First-principles data

CaMg2Pt2 [I4/mmm] | MACE-MPA-0 (machine-learned potential) | C44: 22.75 GPa | νH: 0.340 | longitudinal wave velocity of the polycrystalline aggregate: 3.802 km s⁻¹ | shear sound speed (polycrystalline): 1.873 km s⁻¹ | θD^el: 227.5 K
CdO [Fm-3m], -0.8% biaxial strain in the (001) plane | HISS | computed direct gap Eg,dir: 3.422 eV | E_strain: 1.159 meV per atom | avg. in-plane stress (+ = tension): -1.846 GPa; vs measured: unstrained CdO (Fm-3m): smallest direct gap = 2.2 eV